Computed values

Formula & Space group & Functional & Remark & Formation enthalpy [eV atom⁻¹] \\
\hline
PbSi2CGe2 & Cm & RPBE & doubtful: it includes the strain energy of another functional's geometry & 0.36 \\